When the reaction Ru(EtCp)(NC4H4) → C11H12NRu* + H* (by C-H scission; Ru(EtCp)(NC4H4) = (ethylcyclopentadienyl)(pyrrolyl)ruthenium) at a full inhibitor layer of acetic acid (bound by AcOH → C2H3O2* + ½ H2; 7.6 per nm²) on bare (0001) face of ruthenium (1.57 nm² cell) is calculated with optB88-vdW//r²SCAN+rVV10 (remark: not checked against measurements; an inhibitor lifts off the surface, over an unknown barrier; from a constrained structure, not a true saddle; includes a rearrangement of the surface; the inhibitors move aside, over an unknown barrier), the transition-state energy (relative to the separated reactants) is 5.29 eV, the activation barrier (from the adsorbed state) is 5.99 eV and the shift of the transition-state energy by the inhibitor (inhibited less uninhibited surface, each at its best site) is 8.22 eV. We ran rev-vdW-DF2//r²SCAN+rVV10 on the reaction MoCp2H2 → MoH2(C5H5)* + C5H5* (MoCp2H2 = bis(cyclopentadienyl)dihydridomolybdenum) on pristine TiN(100) (1.16 nm² cell) (remark: r2SCAN+rVV10 missed its lab check on barriers; a higher saddle may lie on the way; crowded by its periodic images) and found that its transition-state energy (relative to the separated reactants) is -1.67 eV. When the reaction Si-O + H2O → Si-OH + H-O of one molecule with one Si-O bond in porous organosilicate glass (SiCOH) with two methyl groups to three Si (modelled as Si27C18O45H54) (mean over 3 typical bonds) is calculated with PBE0-D3(BJ) on r²SCAN+rVV10 geometries (remark: barely checked against measurements; the glass is a bond-switching model; probably about 0.2 eV too low, to judge by coupled cluster on molecules), the transition-state energy (relative to the free gas and the empty glass) is 1.46 eV and the activation barrier (from the molecule's lowest state beside the bond) is 1.79 eV. When the reaction [C5H7O2]* + Mo(MeCp)(CO)2(NO) → [C5H7O2]Mo(MeCp)(CO)(NO)* + CO (Mo(MeCp)(CO)2(NO) = dicarbonyl(methylcyclopentadienyl)(nitrosyl)molybdenum) at a full inhibitor layer of acetylacetone (enol) (bound by Hacac + NH2* → C5H7O2* + NH3; 3.4 per nm²), less one molecule per cell, on a-Si3N4 slab terminated by NH2 (4.3 nm⁻²) and NH (4.3 nm⁻²) (1.16 nm² cell) is calculated with ωB97M-V//r²SCAN+rVV10 (remark: not checked against measurements; an unconfirmed saddle; its edge-sharing tetrahedra may be unusually reactive; one patch of a glass that a learned potential made; the slab has a lower form), the transition-state energy (relative to the separated reactants) is 1.06 eV and the activation barrier (from the adsorbed state) is 1.99 eV. We ran rev-vdW-DF2//r²SCAN+rVV10 on the reaction O-H* + Ru(chd)(CO)3 → O-Ru(CO)3(chd·H)* (Ru(chd)(CO)3 = tricarbonyl(1,3-cyclohexadiene)ruthenium) at a full inhibitor layer of (dimethylamino)trimethylsilane (bound by SiMe3(NMe2) + H* → SiC3H9* + C2H7N; 2.8 per nm²) on amorphous SiO2 with 4.1 OH per nm² (1.45 nm² cell) (remark: not checked against measurements; from a constrained structure, not a true saddle; one patch of a glass that a learned potential made; the slab has a lower form) and found that its transition-state energy (relative to the separated reactants) is 4.38 eV, its activation barrier (from the adsorbed state) is 4.82 eV and its shift of the transition-state energy by the inhibitor (inhibited less uninhibited surface, each at its best site) is 4.42 eV. When the reaction [C2H5O]* + Mo(NtBu)2(NMe2)2 → NMe2* + [C2H5O]Mo(NtBu)2(NMe2) (Mo(NtBu)2(NMe2)2 = bis(tert-butylimido)bis(dimethylamido)molybdenum) at a full inhibitor layer of ethanol (bound by EtOH + OH* → C2H5O* + H2O; 5.4 per nm²), less one molecule per cell, on OH-terminated amorphous Al2O3 (7.2 OH nm⁻²) (1.11 nm² cell) is calculated with ωB97M-V//r²SCAN+rVV10 (remark: not checked against measurements; from a constrained structure, not a true saddle; one patch of a glass that a learned potential made; the constraint may raise the top; the slab has a lower form), the transition-state energy (relative to the separated reactants) is 0.60 eV. When the reaction RuO4 → RuO3* + O* at a full inhibitor layer of 1,2,4-triazole (bound by triazole → C2H2N3* + ½ H2; 5.4 per nm²), less one molecule per cell, on bare Cu(111) (1.48 nm² cell) is calculated with rev-vdW-DF2//r²SCAN+rVV10 (remark: not checked against measurements; an unconfirmed saddle; the inhibitors move aside, over an unknown barrier), the transition-state energy (relative to the separated reactants) is -1.27 eV, the activation barrier (from the adsorbed state) is 1.01 eV and the shift of the transition-state energy by the inhibitor (inhibited less uninhibited surface, each at its best site) is 0.52 eV. When the reaction O-[C3H9Si]* + Hf(NMe2)4 → O-Hf(NMe2)3* + [C3H9Si]NMe2 (Hf(NMe2)4 = tetrakis(dimethylamido)hafnium) at a full inhibitor layer of (dimethylamino)trimethylsilane (bound by SiMe3(NMe2) + H* → SiC3H9* + C2H7N; 2.7 per nm²) on a-WO3 surface (4.1 OH nm⁻²) representing the native oxide of tungsten (1.46 nm² cell) is calculated with rev-vdW-DF2//r²SCAN+rVV10 (remark: not checked against measurements; a lower path may exist; a surface atom is drawn up, over an unknown barrier; an unconfirmed saddle; one patch of a glass that a learned potential made), the transition-state energy (relative to the separated reactants) is 1.64 eV and the activation barrier (from the adsorbed state) is 2.21 eV.